Calculations on the recoil ejection of TiO from the surface of TiN(100) partially O-substituted on the N sublattice at 8.4 per nm², initially bare (Ti at z_top − 0.36 Å (z_top = highest atom), TiO kicked as one unit along the outward normal with its shared ligands, bonded to the surface via 2 Ti-N, 2 Ti-O and 4 O-Ti, A = 0.71 nm², T = 0 K, 10.32 eV recoil, single trajectory) with r2SCAN molecular dynamics yield a surface-normal KE of TiO at 9.54 fs of 9.10 eV, a surface-normal KE of TiO at 20.12 fs of 7.31 eV, a surface-normal KE of TiO at 31.69 fs of 5.38 eV, a surface-normal KE of TiO at 44.69 fs of 3.72 eV, a surface-normal KE of TiO at 62.43 fs of 2.42 eV and a surface-normal KE of TiO at 82.05 fs of 1.35 eV. Calculations on a Zn atom (bonded to 5 O; 3.74 Å from the defect) at interstitial H (charge -1; as a hydroxyl; nearest metals Ga at 2.5 Å, Zn at 2.5 Å, Zn at 2.6 Å, Ga at 2.7 Å and In at 2.9 Å) in amorphous In-Ga-Zn oxide (In:Ga:Zn = 1:3:2) with HSE06 on r2SCAN geometries (remark: such values missed their lab check; a learned potential made the glass; metals trap two of the electrons, and in HSE06 such forms are almost never as stable as charge +1; includes a lasting rearrangement of the glass) yield a ⁶⁷Zn quadrupole coupling constant (C_Q) of -24.4 MHz. With transition-state theory on RPBE//r2SCAN+rVV10, we obtain for the ligand transfer F* + AlH(CH3)2 → H* + AlF(CH3)2, which hands H to a top Si atom (originally bonded to 3 O and 1 F) on F-covered α-cristobalite SiO2(101), 4.9 F per nm² (1.63 nm² supercell) (remark: r2SCAN+rVV10 missed its lab check on barriers; a higher saddle may lie on the way) a lg(r/s⁻¹) per free surface site at 150 °C, starting from the gas at a pressure of 1 Torr of -2.4, a lg(r/s⁻¹) per free surface site at 250 °C, starting from the gas at a pressure of 1 Torr of -1.8 and a lg(r/s⁻¹) per free surface site at 350 °C, starting from the gas at a pressure of 1 Torr of -1.3. Calculations on a Ni_i center in alpha-Al2O3 (R-3c, No. 167) (charge +3, spin 1/2, about Ci symmetry, nucleus: Al with 6 O at 1.82 to 2.06 Å, 3.72 Å from the atom with the most spin, mean of 2 alike) with DD-PBE0 on HSE06 geometries (remark: the isotropic part lacks core polarization) yield an isotropic hyperfine parameter a for ²⁷Al of 2.37 MHz and a b(²⁷Al) = (A∥ − A_iso)/2 of 0.89 MHz. Calculations on a Zn atom (bonded to 3 O; to 4 O without the defect; 2.42 Å from the defect) at interstitial H (charge -1; as a hydroxyl; nearest metals Ga at 2.3 Å, Zn at 2.4 Å, Ga at 2.5 Å, Ga at 2.5 Å and Zn at 2.7 Å) in amorphous Ga-Zn mixed oxide with a molar Ga-to-Zn ratio of 2:1 with HSE06 on r2SCAN geometries (remark: such values missed their lab check; a learned potential made the glass; metals trap two of the electrons; includes a lasting rearrangement of the glass) yield a ⁶⁷Zn quadrupole coupling constant (C_Q) of -21.7 MHz. Calculations on Ga_As-N_As in zinc-blende GaAs (charge state -2) with r2SCAN meta-GGA yield a net atomic charge from Bader analysis for one Ga atom 4.2 Å from the center of the defect of 0.44 e, a net atomic charge from Bader analysis for one As atom 4.3 Å from the center of the defect of -0.68 e, a net atomic charge from Bader analysis for one As atom 4.5 Å from the center of the defect of -0.67 e, a mean Bader charge on 4 As atoms at 5.1 Å from the defect centre of -0.68 e and a net atomic charge from Bader analysis for one As atom 5.8 Å from the center of the defect of -0.69 e. Calculations on Rh(111) with adsorbed Rh(CH2CHCH2)3 with RPBE//rev-vdW-DF2 (remark: the same calculation in rev-vdW-DF2 missed its lab check) yield an adsorption energy (negative values indicate binding) of 0.42 eV. With G0W0@ωB97X-D3(BJ)//ωB97X-D3(BJ), we obtain for gaseous BHMe2 (name: dimethylborane) a binding energy of occupied level 1 counted down from the HOMO, degenerate levels counted once of 11.7 eV, a binding energy of occupied level 2 counted down from the HOMO, degenerate levels counted once of 11.7 eV, a binding energy of occupied level 3 counted down from the HOMO, degenerate levels counted once of 13.9 eV, a binding energy of occupied level 4 counted down from the HOMO, degenerate levels counted once of 14.5 eV, a binding energy of occupied level 5 counted down from the HOMO, degenerate levels counted once of 14.9 eV and a binding energy of occupied level 6 counted down from the HOMO, degenerate levels counted once of 16.2 eV. Calculations on F_O-Ti_Zr in monoclinic ZrO2 (P2_1/c, No. 14) (charge -1, spin 1, on the O site with 3 Zr at a mean 2.09 Å, about C1 symmetry, nucleus: O with 3 Zr at 2.12 to 2.18 Å and 1 Ti at 2.27 Å, 2.27 Å from the atom with the most spin) with r2SCAN on HSE06 geometries yield an atomic spin population (Voronoi partitioning) of 0.037 electrons. With RPBE//rev-vdW-DF2, we obtain for MeC(NMe)2 adsorbed on the Al/Ru-terminated RuAl(110) surface (1.77 nm² cell, Me-amd: N,N'-dimethylacetamidinate) (remark: not checked against measurements) a ΔEf per adsorbate at θ = 0.6 nm⁻² (ref. CH4(g), NH3(g), H2(g)) of 4.80 eV, a ΔEf per adsorbate at θ = 1.1 nm⁻² (ref. CH4(g), NH3(g), H2(g)) of 4.82 eV, a ΔEf per adsorbate at θ = 1.7 nm⁻² (ref. CH4(g), NH3(g), H2(g)) of 4.82 eV, a ΔEf per adsorbate at θ = 2.3 nm⁻² (ref. CH4(g), NH3(g), H2(g)) of 4.87 eV, a ΔEf per adsorbate at θ = 2.8 nm⁻² (ref. CH4(g), NH3(g), H2(g)) of 5.12 eV and a ΔEf per adsorbate at θ = 3.4 nm⁻² (ref. CH4(g), NH3(g), H2(g)) of 5.40 eV. With r2SCAN+rVV10 on r2SCAN geometries, we obtain for the recoil ejection of Al from the surface of F-covered AlN(0001), θ = 0.75 per top Al atom (Al pushed directly away from the surface along its normal, 3 Al-N and 2 Al-F bonds holding it, 1.69 Å beneath the uppermost atom, 1.00 nm² cell at 0 K) (remark: not checked against measurements) a ΔE for removal of neutral Al to infinity (all atoms frozen) of 13.71 eV. With r2SCAN+rVV10, we obtain for the reaction Si-O + H2S → Si-SH + H-O of one molecule with one Si-O bond in P-doped silica glass (PSG, atomic P/Si = 1/8, Si32P4O74 supercell) (for cleavage of one 1.63 Å bond selected for a low transition-state energy, where the attacked Si has 4 O neighbors and the departing O has 2 Si neighbors, with an Si–O–Si angle of 127°) (remark: barely checked against measurements; the glass is a bond-switching model; probably about 0.2 eV too low, to judge by coupled cluster on molecules) a barrier height ΔE‡ relative to the infinitely separated molecule and glass of 1.02 eV and a reaction barrier measured from the molecule's most stable state beside the bond of 1.36 eV. Calculations on an ordered monolayer of the alcohol C10H5F17O (R-OH → RO* + ½ H2, R = 1H,1H,2H,2H-perfluorodecyl) on pristine Co(0001) (packing density 2.72 molecules/nm², 1 per supercell) with optB88-vdW on rev-vdW-DF2 geometries (remark: not checked against measurements; uncertain by about 0.2 μB) yield a spin moment change Δms of the FM slab on coating of 0.0 μB per molecule. Calculations on polar orthorhombic (Pca21) Hf0.75Zr0.25O2 with Ba on 6.25% of the cation sites and compensating vacancies on 3.12% of the O sites (stress-free, one quasi-random Hf23Zr7Ba2O62 cell, uniform polarization reversal with oxygen crossing the cation planes, through Pbcm) with HSE06 on r2SCAN+rVV10 geometries yield a theoretical bandgap energy (at the transition state) of 5.1 eV. With r2SCAN+rVV10//rev-vdW-DF2, we obtain for CH3C(CH)CH3* → CH3CCH3* + CH* on the Mo/Si-terminated tetragonal MoSi2(110) surface (remark: the same calculation in rev-vdW-DF2 missed its lab check; the barrier may be too low, as DFT didn't follow the whole path) an ETS − EIS, with the adsorbed reactant as initial state of 0.67 eV. With LAK on r2SCAN geometries, we obtain for an In atom (bonded to 4 O at 2.06 to 2.14 Å) in am-In2O3 (quenched structure 6, no defects) (remark: such values missed their lab check, which had only other elements; a learned potential made the glass) a ¹¹⁵In nuclear quadrupole coupling constant (C_Q) of 232 MHz. With r2SCAN meta-GGA, we obtain for Na migration by the interstitial mechanism in V2N (P-31m) a net Bader charge of the Na atom in the transition state of 0.65 e, a μ(Na) at the transition state of 0 Bohr magnetons, a saddle-point relaxation volume of 14.6 Å^3, a nearest sodium-vanadium distance at the transition state of 2.20 Å and a nearest sodium-nitrogen distance at the transition state of 2.27 Å. Calculations on wurtzite GaN with 8.33% Ca and 8.33% Hf on the cation sublattice ((0001) film, +2% biaxial strain, Ga40Ca4Hf4N48 SQS cell, homogeneous polarization switching via the h-BN-like structure) with GGA-PBEsol (remark: not checked against measurements) yield an activation barrier for ferroelectric switching of 324.2 meV per formula unit, an energy of the switched state referenced to the as-built state, dopants staying on the same sites of 10.6 meV per formula unit and a spontaneous polarization Ps (half the switched charge along c) of 114.9 μC/cm². With r2SCAN-D4//ωB97X-D3(BJ), we obtain for the gas-phase protolysis Rh(EtCp)(chd) + HCOOH → Rh(HCOO)(chd) + EtCpH (EtCpH: 1-ethylcyclopentadiene, chd: 1,3-cyclohexadiene) (remark: the same calculation in ωB97M-V missed its lab check on transition metals' reaction enthalpies) a ΔrH(298 K) of 88.0 kJ mol⁻¹. With r2SCAN+rVV10, we obtain for a free-standing (10-10) film of 9 cation layers cut from α (corundum, R-3c) Ga2O3 (indexed on a 5.0 × 5.0 × 13.4 Å cell, bare) (remark: not checked against measurements; the k-mesh can miss a band edge) a bulk-referenced electron affinity (average of the two surfaces) of 4.33 eV. With r2SCAN meta-GGA, we obtain for Al-site Ru at the coincidence interface of RuAl(110) on O-terminated α-quartz SiO2(0001) (one antisite atom per 1.26 nm², 10:6 coincidence of surface cells, 0° rotation, SiO2 strained by 1.1% and -1%) (remark: not checked against measurements; an idealized interface, with no sites tried inside the SiO2; the partner has distorted; the host has moments that may be an artifact; the interface was relaxed in a higher electronic state; the conductor would break within itself first; the fracture surfaces are metastable; the bare oxygen-rich face may have a lower form) an E_seg^FS, antisite from bulk RuAl to the RuAl fracture surface (negative = binding) of -0.34 eV. With r2SCAN meta-GGA, we obtain for an O atom (bonded to 2 In and 2 Zn; 3.34 Å from the defect) at interstitial H (charge -1; as H on metal; nearest metals In at 2.0 Å, In at 2.1 Å, In at 2.8 Å, In at 3.0 Å and Zn at 3.0 Å) in amorphous In-Zn oxide (In:Zn = 2:1) (remark: not checked against measurements; a learned potential made the glass; usually not the lowest form at this charge; includes a lasting rearrangement of the glass; without the cell's charged background, about 0.2 eV higher per unit of positive charge; with the core hole its sign may differ) an initial-state O 1s binding energy relative to the average for oxygen in the defect-free film of 0.35 eV and a defect-induced initial-state shift in the O 1s binding energy of the same atom of 0.05 eV. Calculations on an O atom (bonded to 2 Ga and 1 Zn; 2.79 Å from the defect) at an O vacancy with one H 4.0 Å away (charge -1; as H on metal; the missing O was bonded to 2 Ga and 2 Zn; the metals nearest to the vacant site are Ga at 1.3 Å, Zn at 1.8 Å, Zn at 2.1 Å, Zn at 3.2 Å and Zn at 3.4 Å) in amorphous Ga-Zn oxide (Ga:Zn = 1:1) with LAK on r2SCAN geometries (remark: such values missed their lab check; a learned potential made the glass; metals trap two of the electrons; the sign means little, as η is near 1) yield a nuclear quadrupole coupling constant C_Q of ¹⁷O of 4.46 MHz. With r2SCAN meta-GGA, we obtain for Co substituting for Cu at the coincidence interface of Al-terminated θ-CuAl2(001) with Ta-terminated WC-type TaN(0001) (substituting for Cu 3.1 Å from the interface plane, one solute atom per 1.08 nm², matched at 3:15 surface cells, rotated by 15°, TaN strained by 0.1% and -3.7%) (remark: not checked against measurements; an idealized interface, with no sites tried inside the TaN) an E_seg vs. substitutional solute in bulk CuAl2 (E_seg < 0: segregation favored) of 0.05 eV. Calculations on the reaction Fe* + 3 F* + Hacac(g) → Fe vacancy + FeF2(acac)(g) + HF(g) at a top Fe atom (originally bonded to 5 F) on FeF3(01-12), fivefold site (1.33 nm² supercell) with ωB97M-V//r2SCAN+rVV10 (remark: r2SCAN+rVV10 missed its lab check on which materials etch) yield a ΔE_rxn per atom removed (overall reaction) of 3.84 eV. With LAK on r2SCAN geometries, we obtain for an In atom (bonded to 5 O at 2.09 to 2.21 Å) in a-InGaZnO4 cooled at a rate of 3 × 10¹² K/s (quenched structure 6, no defects) (remark: such values missed their lab check, which had only other elements; a learned potential made the glass) a ¹¹⁵In nuclear quadrupole coupling constant (C_Q) of -243 MHz. With a collision-limit estimate on CCSD(T)//PBE0-D3(BJ), we obtain for the gas-phase reaction AlMeCl2 → AlCl2 + Me (remark: not checked against measurements) an upper bound on log10(k∞/s⁻¹) at 200 °C of -20.9, an upper bound on log10(k∞/s⁻¹) at 300 °C of -14.2 and an upper bound on log10(k∞/s⁻¹) at 400 °C of -9.5. Calculations on atomic Rh adsorbed on Al/Rh-terminated RhAl(110) precovered with 3.0 Cl per nm² (1.01 nm² cell) with RPBE//rev-vdW-DF2 (remark: the same calculation in rev-vdW-DF2 missed its lab check on clean surfaces) yield an E_f vs. bulk Rh of 0.83 eV and an adsorption energy relative to that on the clean surface (positive = destabilized) of 0.07 eV. With ωB97X-D3(BJ), we obtain for the reactant adduct in the vapor-phase protolysis step TaBr5 + H2O2 → Ta(OOH)Br4 + HBr (spin-zero state) an entropy relative to the separated reactants at 298 K and 1 bar of -154.2 J/(mol K) and a total Hirshfeld charge of the reactant 1 fragment of -0.14 e. With PBEsol on r2SCAN geometries, we obtain for Ga on Ta's site in amorphous Ta50C25N25 (mean over sites) (remark: not checked against measurements; a learned potential made the glass; only 2 sites gave a value; sites were chosen for an easy hop of the host's atom) a vacancy-mediated migration barrier into an adjacent Ta vacancy of 0.13 eV. With HISS, we obtain for near-interfacial nitrogen vacancy in the Si3N4/Si(111) system (distance to interface 1 = 0.8 Å, in a-Si3N4, Si coordination number 3) (remark: one site in one model; the same calculation in HSE06 missed its lab check) an effective electron correlation energy, U_eff, of the defect in charge state 0 of -0.47 eV. Calculations on a Ga atom (bonded to 4 O; 3.82 Å from the defect) at an O vacancy (charge +2; the missing O was bonded to 3 In; nearest metals In at 2.2 Å, In at 2.3 Å, In at 2.4 Å, Ga at 3.6 Å and Ga at 3.8 Å) in amorphous In-Ga mixed oxide with a molar In-to-Ga ratio of 3:1 with r2SCAN meta-GGA (remark: not checked against measurements; a learned potential made the glass; includes a lasting rearrangement of the glass; without the cell's charged background, about 0.2 eV higher per unit of positive charge; with the core hole its sign may differ) yield an initial-state Ga 1s binding energy relative to the average for gallium in the defect-free film of 0.23 eV and a defect-induced initial-state shift in the Ga 1s binding energy of the same atom of 0.19 eV.